| crystal | space group | case | functional | G0W0 class margin [eV] | E_inv (G0W0, negative for inverted bands) [eV] |
|---|---|---|---|---|---|
| Ge5Te6 | C2/m | start: HSE06 | G0W0 from HSE06 with spin-orbit coupling | 0.05 | 0.05 |
| CsCl-type CsAu | Pm-3m, #221 | start: HSE06 | G0W0 from HSE06 with spin-orbit coupling | 2.69 | 2.69 |